Calculated properties

We ran LDA on r²SCAN+rVV10 geometries on a 180° wall with an (100) wall plane in the polar o-phase (Pca2_1) of Hf₀.₅Zr₀.₅O₂ (with the tetragonal pattern reversed and the polar layers in register, cations ordered in planes that alternate along c, at -1% biaxial strain across the polar axis) (remark: not checked against measurements; the cell's two walls differ) and found that its DW energy is 221.1 mJ/m² and its barrier for the whole domain wall to move one step, with oxygen crossing the cation plane is 53.3 mJ/m².

When molybdenum replacing gallium in α-Ga₂O₃ (charge +3, no free-carrier scattering, 1e20 defects/cm³, 300 K, relaxation-time approximation) is calculated with PBEsol (partly with r²SCAN force constants) + T-matrix and Boltzmann transport (remark: the same calculation in r2SCAN missed its lab check on dopants that give free carriers; the defect's scattering is probably a little low; the change in the bonds probably reaches beyond the atoms calculated), the vibrational frequency below which modes carry 50% of the phonon heat flux is 2.3 THz and the phonon mean free path at 50% cumulative thermal conductivity is 63 nm.

We ran r²SCAN+rVV10//rev-vdW-DF2 on SiCl₂I adsorbed on C49 TiSi₂(021) with Si termination (a < c < b setting) (remark: the same calculation in rev-vdW-DF2 missed its lab check; the surface itself rearranges; a bond is so stretched that an adsorbate may be little more than its pieces; some starts fell apart, so it may be short-lived) and found that its energy of formation from HCl(g), SiH₄(g), HI(g) and H₂(g) is -3.40 eV.

When the gas-phase addition of SiH₄ to MoO₂F₂ to form MoH(O)(SiH₃O)F₂ is calculated with r²SCAN-D4//ωB97X-D3(BJ) (remark: not checked against measurements), the ΔrH(298 K) is -38.0 kJ mol⁻¹.

When the reaction O-H* + Mo(NtBu)2(NMe2)2 → O-Mo(NtBu)2(NMe2)* + HNMe2 (Mo(NtBu)2(NMe2)2 = bis(tert-butylimido)bis(dimethylamido)molybdenum) at a full inhibitor layer of acetylacetone (enol) (bound by Hacac + OH* → C5H7O2* + H2O; 3.6 per nm²) on OH-terminated amorphous Al₂O₃ (7.2 OH nm⁻²) (1.11 nm² cell, gas at 10 Pa) is calculated with transition-state theory on HSE06-D3(BJ)//r²SCAN+rVV10 (remark: not checked against measurements; a surface atom is drawn up, over an unknown barrier; an unconfirmed saddle; crowded by its periodic images; one patch of a glass that a learned potential made; the slab has a lower form; with estimated vibrations), the log₁₀ of the net reaction rate per surface site (s⁻¹) at 150 °C, side reactions ignored is -18.2, the log₁₀ of the net reaction rate per surface site (s⁻¹) at 250 °C, side reactions ignored is -15.9 and the log₁₀ of the net reaction rate per surface site (s⁻¹) at 350 °C, side reactions ignored is -14.2.

When a Ga atom (bonded to 4 O; 3.56 Å from the defect) at interstitial H (charge -1; as a hydroxyl; nearest metals Ga at 2.4 Å, Ga at 2.4 Å, Ga at 2.5 Å, In at 2.7 Å and In at 2.9 Å) in amorphous In-Ga-Zn-O (In:Ga:Zn = 1:4:1) is calculated with HSE06 on r²SCAN geometries (remark: such values missed their lab check; a learned potential made the glass; metals trap two of the electrons, and in HSE06 such forms are almost never as stable as charge +1; includes a lasting rearrangement of the glass), the gallium-71 quadrupolar coupling C_Q is 23.1 MHz.

When Ni on Ti's site in rock-salt TiC [Fm-3m] is calculated with RPBE (remark: not checked against measurements), the elastic dipole P, with Pij = P δij (positive for expansion of the host) is -4.0 eV.

We ran DFT (r2SCAN) on interstitial fluorine in beta-SiC (charge +1) (remark: rough, as an atom is too loosely held to be harmonic) and found that its minimum principal value of the onsite force-constant tensor Φii of the fluorine atom is 1.7 eV/Å², its F self-force constant in the principal direction of intermediate stiffness is 6.3 eV/Å² and its on-site spring constant k_max of fluorine in the direction of greatest stiffness is 42.9 eV/Å².

We ran PBE0-D3(BJ)//ωB97X-D3(BJ) on the reactant complex for MoOF₄(g) + Si(NH₂)(OSiH₃)₃(g) → MoO(NHSi(OSiH₃)₃)F₃(g) + HF(g) (singlet; second reactant: a molecular model of an amino group on oxide; surface modeled: silicon oxynitride) (remark: not checked against measurements) and found that its 298 K enthalpy referenced to the isolated reactants is -85.6 kJ mol⁻¹.

When the gas-phase dissociative electron attachment e⁻ + WO2(OMe)2 → WO(OMe)2 + O⁻ is calculated with B2GP-PLYP-D3(BJ)//ωB97X-D3(BJ) (remark: not checked against measurements), the thermochemical reaction threshold ΔE(0 K) is 5.69 eV.

When the (110) surface of NiF₂ (1.20 nm² cell) is calculated with HSE06-D3(BJ)//r²SCAN+rVV10, the vacuum-referenced valence-band maximum (VBM) of the slab is -8.61 eV and the conduction band edge position of the slab vs. vacuum is -4.30 eV.

When dissociative electron capture by gaseous B(O)H to give BH + O⁻ is calculated with CCSD(T)//ωB97X-D3(BJ) (remark: not checked against measurements), the thermochemical reaction threshold ΔE(0 K) is 8.05 eV.